Q: What does rSCAN give for TaPd (space group P4/nmm)?
A: The density of states within about 0.2 eV of the Fermi level is 0.519 states/eV per atom and the mean Fermi velocity is 4.686 10⁵ m/s.

Task: estimate the r2SCAN+rVV10 result for Sc3Pt4Zn2 (space group C2/m).
Answer: density of states within about 0.2 eV of the Fermi level 0.401 states/eV per atom

Task: estimate the r2SCAN-L result for HfRh4In2Si (space group P4/mmm).
Answer: density of states within about 0.2 eV of the Fermi level 0.483 states/eV per atom

Q: What does LAK give for Mg2LaAu2Ga2 (space group R-3m)?
A: The density of states within about 0.2 eV of the Fermi level is 0.638 states/eV per atom.

Q: What does r2SCAN-L give for Pt4Au3 (space group R3)?
A: The density of states within about 0.2 eV of the Fermi level is 0.880 states/eV per atom.

Q: What does vdW-DF give for TaCoRu (space group P63/mmc)?
A: The density of states within about 0.2 eV of the Fermi level is 0.692 states/eV per atom.

Task: estimate the DFT (LDA) result for CaAuGa6 (space group P4/mmm) (at 20 GPa).
Answer: density of states within about 0.2 eV of the Fermi level 0.149 states/eV per atom

Task: estimate the vdW-DF-C09 result for NiAg6 (space group R-3m).
Answer: density of states within about 0.2 eV of the Fermi level 0.384 states/eV per atom

Q: What does DFT-PBEsol give for PtCu5Al4 (space group P3m1) (biaxially strained by -3.6% in the (0001) plane, cell otherwise fixed)?
A: The density of states within about 0.2 eV of the Fermi level is 0.288 states/eV per atom, the energy relative to the unstrained cell is 40.30 meV/atom and the mean in-plane stress, positive in tension is -14.73 GPa.

Task: estimate the DFT (r2SCAN) result for PbHg4SSe4 (space group R3m).
Answer: density of states within about 0.2 eV of the Fermi level 0.308 states/eV per atom

Task: estimate the r2SCAN-L result for SbGa4PAs4 (space group R3m).
Answer: density of states within about 0.2 eV of the Fermi level 0.331 states/eV per atom

Task: estimate the MS1 result for Ba2PdAg3Ga4 (space group P-4m2).
Answer: density of states within about 0.2 eV of the Fermi level 0.537 states/eV per atom